Simulation summary

r2SCAN+D3(BJ) run on trigonal ordered InSe₀.₇₅S₀.₂₅ (P3̄m1, #164), ordered P3̄m1 structure with 17% unlike-atom pairs finished: volume = 29 Å³ per atom
PBE run on CsNbWO6 (Imma), +3% biaxial strain in the (100) plane finished: volume = 17 Å³ per atom
r2SCAN run on monoclinic ordered In₀.₇₅Ga₀.₂₅P (Cm, #8), [001] axis strained uniaxially by +1% finished: volume = 24 Å³ per atom
PET-OMat-S (machine-learned potential) run on tetragonal Mg₇V (I4/mmm, #139), -2.4% isotropic strain within the (110) plane (remark: doubtful) finished: volume = 21 Å³ per atom